{"formula": "Bi2Cu2O2TeS", "sg": "P4mm", "xc": "HSE06 + spin-orbit coupling", "intrinsic carrier concentration at room temperature [cm⁻³]": 1.2e+17, "intrinsic carrier concentration at 600 K [cm⁻³]": 5e+18, "intrinsic carrier concentration at 900 K [cm⁻³]": 2.3e+19}
{"formula": "hexagonal Zn2CuSr2P3", "sg": "P63/mmc", "xc": "r2SCAN + spin-orbit coupling", "remark": "The undoped crystal's own electrons and holes change the coefficient by 10 μV/K or more up to 10¹⁹ per cm³ at 600 K and up to 10²⁰ at 900 K, and the second set's often at heavier doping and lower temperature too. Those values hang on the gap, and on giving electrons and holes the same relaxation time. r2SCAN usually makes a gap too narrow. HSE06 gives these bands a gap of 0.81 eV", "intrinsic carrier concentration at room temperature [cm⁻³]": 2.6e+16, "intrinsic carrier concentration at 600 K [cm⁻³]": 2.5e+18, "intrinsic carrier concentration at 900 K [cm⁻³]": 1.6e+19}
{"formula": "tetragonal Pd4Ti2HfSb4", "sg": "I-42m", "xc": "r2SCAN + spin-orbit coupling", "remark": "The undoped crystal's own electrons and holes change the coefficient by 10 μV/K or more up to 10¹⁸ per cm³ at 600 K and up to 10¹⁹ at 900 K, and the second set's often at heavier doping and lower temperature too. Those values hang on the gap, and on giving electrons and holes the same relaxation time", "intrinsic carrier concentration at 600 K [cm⁻³]": 2.7e+17, "intrinsic carrier concentration at 900 K [cm⁻³]": 6.2e+18}
{"formula": "orthorhombic SnBa2", "sg": "Pnma", "xc": "HSE06 + spin-orbit coupling", "intrinsic carrier concentration at room temperature [cm⁻³]": 4.7e+15, "intrinsic carrier concentration at 600 K [cm⁻³]": 6.2e+17, "intrinsic carrier concentration at 900 K [cm⁻³]": 5.4e+18}
{"formula": "cubic GaPtNb", "sg": "F-43m", "xc": "r2SCAN + spin-orbit coupling", "remark": "The undoped crystal's own electrons and holes change the coefficient by 10 μV/K or more up to 10¹⁸ per cm³ at 600 K and up to 10¹⁹ at 900 K, and the second set's often at heavier doping and lower temperature too. Those values hang on the gap, and on giving electrons and holes the same relaxation time. HSE06 gives these bands a gap of 0.92 eV", "intrinsic carrier concentration at room temperature [cm⁻³]": 1.1e+14, "intrinsic carrier concentration at 600 K [cm⁻³]": 1.5e+17, "intrinsic carrier concentration at 900 K [cm⁻³]": 2.5e+18}
{"formula": "tetragonal Bi2O2S", "sg": "I4/mmm", "xc": "HSE06 + spin-orbit coupling", "intrinsic carrier concentration at 900 K [cm⁻³]": 6.6e+16}
{"formula": "orthorhombic CoTaGe", "sg": "Pnma", "xc": "HSE06 + spin-orbit coupling", "intrinsic carrier concentration at room temperature [cm⁻³]": 6.6e+20, "intrinsic carrier concentration at 600 K [cm⁻³]": 7.8e+20, "intrinsic carrier concentration at 900 K [cm⁻³]": 9.6e+20}
{"formula": "trigonal HgAsP", "sg": "P3m1", "xc": "r2SCAN + spin-orbit coupling", "remark": "The undoped crystal's own electrons and holes change the coefficient by 10 μV/K or more up to 10¹⁹ per cm³ at 600 K and up to 10¹⁹ at 900 K, and the second set's often at heavier doping and lower temperature too. Those values, of which some even have their sign reversed, hang on the gap, and on giving electrons and holes the same relaxation time. r2SCAN usually makes a gap too narrow. HSE06 gives these bands a gap of 0.61 eV", "intrinsic carrier concentration at room temperature [cm⁻³]": 3.9e+15, "intrinsic carrier concentration at 600 K [cm⁻³]": 8.8e+17, "intrinsic carrier concentration at 900 K [cm⁻³]": 7.2e+18}
{"formula": "Sr3Si2As4", "sg": "C2/c", "xc": "r2SCAN + spin-orbit coupling", "remark": "The undoped crystal's own electrons and holes change the coefficient by 10 μV/K or more up to 10¹⁸ per cm³ at 900 K, and the second set's often at heavier doping and lower temperature too. Those values hang on the gap, and on giving electrons and holes the same relaxation time. r2SCAN usually makes a gap too narrow. HSE06 gives these bands a gap of 1.47 eV", "intrinsic carrier concentration at 600 K [cm⁻³]": 8.1e+14, "intrinsic carrier concentration at 900 K [cm⁻³]": 9.3e+16}
{"formula": "monoclinic BiBaO3", "sg": "C2/m", "xc": "r2SCAN + spin-orbit coupling", "remark": "The undoped crystal's own electrons and holes change the coefficient by 10 μV/K or more up to 10¹⁸ per cm³ at 300 K, up to 10²⁰ at 600 K and up to 10²⁰ at 900 K, and the second set's often at heavier doping and lower temperature too. Those values, of which some even have their sign reversed, hang on the gap, and on giving electrons and holes the same relaxation time. r2SCAN usually makes a gap too narrow. HSE06 gives these bands a gap of 0.59 eV", "intrinsic carrier concentration at room temperature [cm⁻³]": 3.4e+17, "intrinsic carrier concentration at 600 K [cm⁻³]": 8.4e+18, "intrinsic carrier concentration at 900 K [cm⁻³]": 3.2e+19}
{"formula": "Mg2Cd3TeS4", "sg": "I-4m2", "xc": "r2SCAN + spin-orbit coupling", "intrinsic carrier concentration at 900 K [cm⁻³]": 1.5e+16}
{"formula": "orthorhombic NiTiSi", "sg": "Pnma", "xc": "HSE06 + spin-orbit coupling", "intrinsic carrier concentration at room temperature [cm⁻³]": 1.5e+20, "intrinsic carrier concentration at 600 K [cm⁻³]": 2.3e+20, "intrinsic carrier concentration at 900 K [cm⁻³]": 4e+20}